Computed values

La2Y intermetallic (space group P-3m1) by DFT (r2SCAN) (remark: metallic, and in good metals electrons carry most of the heat) -> bulk modulus divided by modulus of rigidity 1.41, longitudinal sound velocity vL 3.06 km/s, shear sound velocity 1.85 km/s, average sound speed v_avg 2.04 km/s, Debye characteristic temperature 183 K, κ_min 0.34 W/(m·K)